Calculated properties

Q: What does GGA-PBEsol give for the iridium silicide Ir2Si in I4/mmm, no. 139 (on the lattice of Pt2Si)?
A: The bulk elastic modulus is 223 GPa.

Q: What does r²SCAN+D3(BJ) give for the zirconium platinum sulfide ZrPtS4 in P2/m, no. 10 (+0.5% uniaxial strain along [001])?
A: The computed energy gap is 0.92 eV.